formula, space group, case, method, result, lab value
AuSn₂Sb₇ (gold tin antimonide), "R3m, no. 160", -, PBEsol, computed Eg 0.00 eV, -
beta-gallium oxide, "C2/m, no. 12", -, r2SCAN+rVV10, computed Kane energy at the minimum direct band gap 2.48 eV, -
NaHfSeS, "R3̄m, no. 166", -, r2SCAN+rVV10, magnetic moment 0.00 Bohr magnetons per atom, -
Ti₂O₃S, "C2, no. 5", -, r2SCAN, crystallographic density Dx 3.37 g cm⁻³; cohesive energy (E_coh) 6.32 eV atom⁻¹, -
CsBSe₂, "P6̄, no. 174", -, r2SCAN+rVV10, crystallographic density Dx 3.18 g cm⁻³; energy above the convex hull of competing phases 74 meV per atom; cohesive energy (E_coh) 3.86 eV atom⁻¹, -
PaO2(IO3), Pna21, -, r2SCAN, crystallographic density Dx 6.18 g cm⁻³; energy above the convex hull of competing phases 10 meV per atom; cohesive energy (E_coh) 5.15 eV atom⁻¹, -
Mg₇Pt₈Zn₂Ge₈ (magnesium platinum zinc germanide), "R3m, no. 160", -, r2SCAN, atomic volume 17.9 A^3/atom, -
LaCuSi, P-6m2, -, PBEsol, crystallographic density Dx 6.18 g cm⁻³; DOS at EF 0.59 per eV per atom, -
CdAs₂ (cadmium diarsenide), "Pna2₁, no. 33", -, G0W0@r2SCAN (with r2SCAN's spin-orbit coupling added), "computed minimum direct band gap (G0W0+SOC) 1.68 eV; computed ΔEg (direct minus fundamental, SOC-corrected G0W0) 0.02 eV", -
orthorhombic beryllium silicon nitride, "Pna2₁, no. 33", -, r2SCAN, high-frequency relative permittivity 4.27; lowest optical phonon frequency 304 cm⁻¹; highest zone-centre vibrational frequency including the LO shift 1105 cm⁻¹; polar coupling factor 1/ε(∞) − 1/ε(0) 0.116, -
LiInTeCl₂, "Pmn2₁, no. 31", -, r2SCAN, crystallographic density Dx 3.62 g cm⁻³; energy above the convex hull of competing phases 41 meV per atom; cohesive energy (E_coh) 3.08 eV atom⁻¹, -
Th₅BBi₃, "P6₃/mcm, no. 193", -, r2SCAN+rVV10, atomic volume 28.4 A^3/atom, -
Zr3N, P6322, -, PBEsol, "square-wire resistivity ρ (w = 8 nm, T = 300 K) 66.4 micro-ohm cm", -
Cu₂AlRhO₄ (copper aluminum rhodium oxide), "R3̄m, no. 166", temperature: 300, "Boltzmann equation in PET-MAD, on a structure that the potential relaxed and DFT didn't", "MLIP-BTE ⟨κ_lat⟩ at 300 K 38.73 W/mK; MLIP-BTE lattice thermal conductivity κL in the best-conducting direction at 300 K 41.20 W/mK; lattice thermal conductivity along the least conductive direction at 300 K (BTE, machine-learned potential) 33.78 W/mK; κL anisotropy (max/min) at 300 K from the phonon BTE with an ML potential 1.22; isotopically pure mean κL at 300 K (MLIP, BTE) 39.44 W/mK; average phonon broadening relative to mode frequency at 300 K from the BTE with a machine-learning force field 2.2 %", -
andalusite (Al₂SiO₅), -, non-spin-polarized, r2SCAN+rVV10, "computed smallest direct band-gap energy Eg,dir 5.55 eV", "Al2SiO5 (andalusite, Pnnm): band gap 9.2 eV (300 K, normal-incidence specular reflectance)"
Hf₂BTe, "P6₃/mmc, no. 194", -, "r2SCAN, from the optical spectrum", intraband plasma energy ħω_p 4.17 eV, -